Computed values

| crystal | case | functional | remark | core-level Cl 2p3/2 binding-energy shift (relative to Cl bonded to Al in gaseous AlMe2Cl, after adding the adsorbate-free surface's work function) [eV] |
|---|---|---|---|---|
| bare Ta(110) | Cl atom (bonded to 3 Ta of the surface) of reacted AlMe2Cl (split into C2H5Al (on Ta), H (on Ta) and Cl (on Ta)), coverage 0.81 per nm² | PBEsol ΔSCF on r2SCAN+rVV10 geometries | not checked against measurements; other products may be lower | -0.70 |